{"compound": "clean α-Al2O3(0001) surface", "system": "ordered monolayer of the amine C12H27N (R-NH2 → RNH2*, R = dodecyl), molecular coverage 2.56 nm⁻², 1 per periodic cell", "method": "BEEF-vdW on rev-vdW-DF2 geometries", "remark": "this kind of calculation missed its lab check; such changes were mostly too negative", "work function change upon coating (vacuum level shift, no band bending) [eV]": -1.75}
{"compound": "the gas-phase dissociation Si(GeH3)(OMe)3⁻ → Si(GeH3)(OMe)2⁻ + OCH3", "method": "ωB97M-V//ωB97X-D3(BJ)", "remark": "not checked against measurements; the ion is at best metastable", "0 K dissociation energy [eV]": 2.72}
{"compound": "clean TiN(100) slab", "system": "F atom (bonded to Mo; 3.9 Å above the adsorbate-free surface's top heavy atom) of intact adsorbed MoF6, at a coverage of 0.86/nm²", "method": "PBEsol ΔSCF on r2SCAN+rVV10 geometries", "remark": "not checked against measurements", "BE(F 1s) + Φ(adsorbate-free surface) − BE(F 1s, F bonded to Mo in MoF6 gas) [eV]": -7.22}
{"compound": "non-crystalline SiO2 with 4.1 surface OH groups per square nanometer", "system": "MoCl5 adsorbed on a full inhibitor layer of dichlorodimethylsilane (bound by SiMe2Cl2 + H* → SiC2H6Cl* + HCl; 2.8 per nm²), less one molecule per cell,, slab cell with a surface area of 1.45 nm²", "method": "r2SCAN+rVV10", "remark": "one patch of a glass that a learned potential made; the slab has a lower form", "shortest chlorine–silicon distance, from the molecule to the surface [Å]": 3.50, "height of the precursor Mo atom above the topmost heavy atom of the undisturbed layer [Å]": 0.2, "net Bader charge of the adsorbed molecule [e]": 0.00}
{"compound": "wurtzite GaN", "space_group": "P63mc", "system": "interstitial Co, charge +2, spin 3/2, about C3v symmetry, nucleus: Ga with 4 N at 1.84 to 2.09 Å and 1 Co at 2.33 Å, 2.33 Å from the atom with the most spin, mean of 3 alike", "method": "PBEsol on HSE06 geometries", "CQ(⁶⁹Ga) [MHz]": -51.0, "net spin within the atom's Voronoi cell [electrons]": -0.002}
{"compound": "an interstitial O2 molecule in amorphous In-Ga-Zn oxide (In:Ga:Zn = 3:2:1)", "system": "at a site beside a void where it rests at charge 0 as a triplet O2 molecule, with O bonded to no metal, and O bonded to In at 2.58 Å", "method": "DD-PBE0", "remark": "a learned potential made the glass; not checked against measurements, and a related check on crystals missed; one site in one model", "effective two-electron correlation energy (U_eff) [eV]": 0.35}
{"compound": "bare NiSi(010), in the setting Pnma, whose b is the shortest axis", "system": "F atom (bonded to C; one of 2 alike) of intact adsorbed CF2, coverage 0.89 per nm²", "method": "r2SCAN on r2SCAN+rVV10 geometries", "remark": "the thin slab distorts; the surface is metastable, as it has a lower form; at best metastable, as a reacted form is lower; a bond of the surface opens", "atoms-in-molecules (AIM) charge on F in the ground state [e]": -0.68, "Bader charge of F with the core hole (hole charge included) [e]": 0.02, "extra electrons in the adsorbate's Bader volumes with the core hole relative to the ground state (overestimate of charge transfer)": 0.54, "highest minus lowest initial-state F 1s core-level shift (CLS) among like atoms [eV]": 0.08}
{"compound": "amorphous 1:2:1 indium-gallium-zinc oxide", "system": "O atom (bonded to 1 In and 2 Ga; 2.78 Å from the defect) at an O vacancy (charge 0; the missing O was bonded to 1 In, 2 Ga and 1 Zn; nearest metals Ga at 1.6 Å, In at 1.7 Å, Ga at 2.5 Å, Zn at 2.6 Å and In at 3.8 Å)", "method": "r²SCAN", "remark": "not checked against measurements; a learned potential made the glass; with the core hole its sign may differ", "initial-state chemical shift of the O 1s binding energy from its mean in the defect-free film [eV]": -0.41, "O 1s binding energy shift in the initial-state approximation, relative to the same atom without the defect [eV]": -0.05}
{"compound": "monoclinic ZrO2", "system": "diffusion of interstitial He, path: the lowest for long-range travel within one plane, charge 0", "method": "GGA-PBEsol", "remark": "not checked against measurements", "minimum eigenvalue of ΔPij = Pij(saddle) − ⟨Pij(ground state)⟩, averaged over orientations, P being the elastic dipole tensor (positive for expansion) [eV]": 0.8, "intermediate principal component of the activation elastic dipole, saddle point minus orientation-averaged ground state (positive if it expands the crystal) [eV]": 6.4, "largest principal value of the saddle-point elastic dipole tensor relative to the orientationally averaged ground-state dipole tensor (positive for lattice expansion) [eV]": 9.3}
{"compound": "gaseous ZnCl2", "system": "name: zinc dichloride", "method": "ωB97M-V//ωB97X-D3(BJ)", "energy change of the cation on relaxation from the neutral geometry [eV]": -0.01, "energy change on structural relaxation of the anion after vertical electron attachment [eV]": -0.92}
{"compound": "gaseous GeCl2(OMe)⁺", "system": "singlet, cation of: dichloro(methoxo)germanium", "method": "ωB97X-D3(BJ)", "length of the shortest bond between central Ge and ligand Cl [Å]": 2.036, "longest center-to-ligand Ge–Cl distance [Å]": 2.047, "d(Ge–O) [Å]": 1.683, "angle Cl-Ge-Cl [degrees]": 121, "Cl-Ge-O bond angle (min.) [degrees]": 117, "maximum bond angle θ(Cl-Ge-O) [degrees]": 122}
{"compound": "an O vacancy with added 2 H near the interface of amorphous Al2O3 on amorphous InGa3Zn2O8", "system": "0.7 Å into the amorphous Al2O3 from interface 1", "method": "TASK", "remark": "one site in one model; a metastable level in HSE06; the passivant doesn't stay bonded at the defect; includes a wider rearrangement of the stack; an unsure charge correction; the same calculation in HSE06 missed its lab check", "thermodynamic transition level ε(+4/+2) relative to the valence band maximum of amorphous InGa3Zn2O8 [eV]": 1.83}
{"compound": "clean Si(001) 2×1", "system": "reaction InCl3(g) → InCl2* + Cl* (dissociative adsorption; the two halves go to neighbouring atoms of two dimers in one row) at whichever two nearby dimer atoms give the lowest path (bare Si and bare Si), lateral cell area of 2.36 nm²", "method": "r2SCAN+rVV10", "remark": "other bonds change too; the saddle covers only a later part of the step; the saddle may be that of another motion", "transition-state interatomic distance of the In–Si bond made in the reaction [Å]": 2.59, "transition-state interatomic distance of the Cl–Si bond made in the reaction [Å]": 2.08, "TS bond length of the In–Cl bond that is cleaved [Å]": 4.40, "lower bound on ν_imag at the transition state [cm^-1]": 12}
{"compound": "loss of one H atom from adsorbed CHC(C)O to the Mo(111) surface, leaving CC(C)O* and H*", "method": "optB88-vdW//rev-vdW-DF2", "remark": "not checked against measurements", "energy of reaction with all species adsorbed separately [eV]": 0.39}
{"compound": "Cl⁻ production by DEA to gas-phase SnCl3I with SnCl2I as the neutral fragment", "method": "CCSD(T)//ωB97X-D3(BJ)", "remark": "not checked against measurements", "thermodynamic energy threshold E_thr at 0 K [eV]": -0.01}
{"compound": "surface reaction Rh(CH2CHCH2)3(ads) + H(ads) → Rh(CH2CHCH2)2(ads) + CH3CHCH2(ads) on the Si-terminated (011) surface of MnP-type RhSi (lattice parameters b < a < c)", "method": "rev-vdW-DF2", "remark": "this method puts whole depositions too far uphill", "energy of reaction with all species adsorbed separately [eV]": -2.28}
{"compound": "rutile TiO2 with 1 Mg for Ti and 1 O vacancy in 8 formula units", "system": "lowest arrangement found, (101) film clamped to the lattice of IrO2, space group P1, the ideal rutile cell's axes, single domain at 0 K and fixed strain", "method": "GGA-PBEsol", "remark": "the same calculation in r2SCAN+rVV10 missed its lab check; for one orientation of the dopants; the cell is polar, so this may be a frozen ferroelectric's response; r2SCAN+rVV10 missed a lab check of how strain shifts anatase's soft mode; undoped rutile TiO2 comes out much too soft", "change in out-of-plane polarization from 0 to 1 MV/cm, for the softer sign of the field [μC/cm²]": 8.45, "out-of-plane Wst at 1 MV/cm (softer field polarity) [J/cm³]": 4.21}
{"compound": "cubic NiAl", "space_group": "Pm-3m", "system": "Fe diffusion by exchange with a vacancy, at an Al lattice site with a paired Al vacancy, rich limits bounded by the pure elements or by spontaneously forming vacancies, no competing compounds included", "method": "r²SCAN", "remark": "this method missed its lab check; diffusion in real samples may be far faster", "Q with thermal equilibrium vacancies (Ni-rich limit) [eV]": 3.15, "Q with thermal equilibrium vacancies (Al-rich limit) [eV]": 4.21}
{"compound": "bare WC(0001), ending in W", "system": "etch step ClF3(g) → Cl (on 3 W) + 3 F (each on 3 W) (ClF3 breaking its Cl-F bond), 0.88 nm² cell", "method": "RPBE//r2SCAN+rVV10", "remark": "not checked against measurements", "product energy with respect to the separated reactants [eV]": -10.77}
{"compound": "single Ru adatom on a pseudomorphic Rh monolayer on Ru(0001)", "method": "transition-state theory on r2SCAN+rVV10", "remark": "not checked against measurements; the added element's arrangement is assumed", "adatom hop rate per path along the easy diffusion direction at 25 °C [s⁻¹]": 9.2e+08, "adatom hop rate per path along the easy diffusion direction at 100 °C [s⁻¹]": 4.3e+09, "adatom hop rate per path along the easy diffusion direction at 250 °C [s⁻¹]": 2.5e+10, "adatom hop rate per path along the easy diffusion direction at 400 °C [s⁻¹]": 6.7e+10}
{"compound": "the gas-phase reaction Al(C2H5)I2 → AlI2 + C2H5", "method": "rev-vdW-DF2//PBE0-D3(BJ)", "remark": "not checked against measurements", "ΔHr(T = 298 K) [kJ/mol]": 286.6}
{"compound": "P42/nmc tetragonal HfO2, Er on 12.5% of cation sites, compensating O vacancies on 3.12% of O sites", "system": "σ = 0, single SQS configuration, Hf28Er4O62", "method": "DFT-LDA", "remark": "the same calculation in r2SCAN+rVV10 missed its lab check; the tetragonal cell is distorted, and is tetragonal only on average", "energy relative to the polar orthorhombic Pca2_1 phase [meV per formula unit]": -18.1}
{"compound": "perovskite SrTiO3:Hf (1 Hf_Ti per 4 f.u.)", "system": "(110) film, 0% epitaxial strain, P1 structure, pseudocubic cell with a ≤ b", "method": "PBEsol on r2SCAN+rVV10 geometries", "remark": "not checked against measurements; for one orientation of the dopants", "mean Sr Born charge Z* parallel to a [e]": 2.51, "⟨Z*bb⟩ of Sr [e]": 2.53, "average dynamical effective charge of strontium in the c direction [e]": 2.58, "mean Hf Born charge Z* parallel to a [e]": 6.39, "⟨Z*bb⟩ of Hf [e]": 6.39, "average dynamical effective charge of hafnium in the c direction [e]": 6.51}
{"compound": "β-Si3N4(0001) with 6.0 × 10¹⁴ cm⁻² OH and 6.0 × 10¹⁴ cm⁻² NH", "system": "3-hexyne adsorbed, 1.50 nm² slab cell, gas phase at 10 Pa", "method": "transition-state theory on ωB97M-V//r2SCAN+rVV10", "remark": "not checked against measurements; the slab has a lower form", "log10(θ) at adsorption-desorption equilibrium for the intact molecule, 250 °C, reactions ignored": -6.9}